We ran optB86b-vdW on PbSe (P63/mmc) (remark: doubtful: it includes the strain energy of another functional's geometry) and found that its heat of formation is -0.5 eV atom⁻¹. In experiments on PbSe (NaCl type, Fm-3m), the formation enthalpy is -23.8 kcal/mol (298 K). When NiCo₃Pd₂Ir₂Si₄ (Fmm2) is calculated with PBEsol, the heat of formation is -0.5 eV atom⁻¹. When Co₄La₂SiGeN₂ (Amm2) is calculated with HSE06 (remark: doubtful), the heat of formation is -0.6 eV atom⁻¹. When ordered InSe₀.₇₅S₀.₂₅ (Pm) is calculated with r2SCAN+rVV10 (remark: doubtful: it includes the strain energy of another functional's geometry), the heat of formation is -0.7 eV atom⁻¹. When CoAl6Si2 (P-62m) is calculated with r²SCAN, the heat of formation is -0.1 eV atom⁻¹. We ran rev-vdW-DF2 on ZnRh₂Ba (R3m) (remark: doubtful: it includes the strain energy of another functional's geometry) and found that its heat of formation is -0.2 eV atom⁻¹. We ran r²SCAN on Cu3Sc3SiSe8 (P-4) and found that its heat of formation is -1.0 eV atom⁻¹. When V₃NbS₈ (Imm2) is calculated with SevenNet-0 (machine-learned potential) (remark: doubtful: it includes the strain energy of another functional's geometry), the heat of formation is -0.9 eV atom⁻¹. When W3GeSi5 (I4mm) is calculated with N12 (remark: doubtful: it includes the strain energy of another functional's geometry), the heat of formation is -0.5 eV atom⁻¹. We ran r²SCAN on InAl4AsPSb3 (Cm) and found that its heat of formation is -0.4 eV atom⁻¹. We ran PBEsol on Ni₃Co₂As₂ (Ibam) and found that its heat of formation is -0.2 eV atom⁻¹. We ran PBEsol on La2Cu2Ga (P4/mbm) and found that its heat of formation is -0.3 eV atom⁻¹.